First-principles data

Q: What does r2SCAN+U give for monoclinic ScMnMgO₄ (space group P2/m)?
A: The computed band gap is 1.93 eV.

Q: What does DFT-r2SCAN give for orthorhombic TaHfBC (space group Cmcm)?
A: The computed band gap is 0.00 eV.

Task: estimate the HSEsol result for rhombohedral SnAlPtIrZr₂Li₂ (space group R3m).
Answer: computed band gap 1.96 eV

Task: estimate the r2SCAN+rVV10 result for monoclinic TmWO₇P (space group Pm) (remark: 4f levels left out).
Answer: computed band gap 3.27 eV

Q: What does DFT-r2SCAN give for monoclinic CoAlB₃O₈H (space group P2₁/m)?
A: The computed band gap is 2.07 eV.

Q: What does DFT-r2SCAN give for orthorhombic GeMo₂N₄ (space group Aea2)?
A: The computed band gap is 0.37 eV.

Q: What does r2SCAN+U give for monoclinic Al₉Fe₂₁O₄₀ (space group C2)?
A: The computed band gap is 0.69 eV.

Q: What does DFT-r2SCAN give for monoclinic NiRb₂Se₃ (space group P2₁/m) (nonmagnetic calculation)?
A: The computed band gap is 0.00 eV.

Q: What does r2SCAN+rVV10 give for orthorhombic InCuGe₂P₄ (space group Pmn2₁)?
A: The computed band gap is 0.06 eV.

Q: What does DFT-HSE06 give for Li2GeIrO6 (space group P2221)?
A: The computed band gap is 1.86 eV.

Q: What does DFT-HSE06 give for cubic TlCsGe₂Te₃ (space group P2₁3)?
A: The computed band gap is 1.71 eV.

Q: What does r2SCAN+rVV10 give for Ge2WO7 (space group C2221)?
A: The computed band gap is 1.32 eV.

Task: estimate the DFT-r2SCAN result for orthorhombic NiCo₂As (space group Cmcm).
Answer: computed band gap 0.00 eV

Task: estimate the DFT-HSE06 result for Ruddlesden-Popper ZrSr₂O₄ (space group I4/mmm).
Answer: computed band gap 4.73 eV

Task: estimate the DFT-HSE06 result for CuAlTeS (space group Cc).
Answer: computed band gap 2.49 eV

Q: What does DFT-HSE06 give for monoclinic TcSn₄Na₁₃O₁₈ (space group C2)?
A: The computed band gap is 1.32 eV.

Q: What does DFT-HSE06 give for trigonal ZrCa₃Se₄ (space group P3m1)?
A: The computed band gap is 0.50 eV.

Task: estimate the DFT-r2SCAN result for α-Sn₂Co₃.
Answer: computed band gap 0.00 eV

Q: What does DFT-r2SCAN give for rhombohedral Ti₂B₂N (space group R-3m)?
A: The computed band gap is 0.00 eV.

Q: What does DFT-r2SCAN give for Zr6AlGe (space group P-1)?
A: The computed band gap is 0.00 eV.

Task: estimate the DFT-r2SCAN result for cubic PuCmFe₄ (space group F-43m).
Answer: computed band gap 0.00 eV

Q: What does r2SCAN+U give for cubic Ti₂AlO₄ (space group Fd-3m)?
A: The computed band gap is 0.75 eV.

Q: What does DFT-HSE06 give for orthorhombic TiTlF₅ (space group Pnma)?
A: The computed band gap is 4.84 eV.

Task: estimate the DFT-r2SCAN result for CaVO3F (space group P21/m).
Answer: computed band gap 3.17 eV